Computed values

When GaAl2AsSb2 in Imm2 is calculated with GGA-PBEsol, the longitudinal sound speed in the polycrystalline material is 4.711 km s⁻¹, the transverse sound velocity v_t of the polycrystalline aggregate is 2.655 km s⁻¹ and the Θ_D (elastic) is 293.6 K.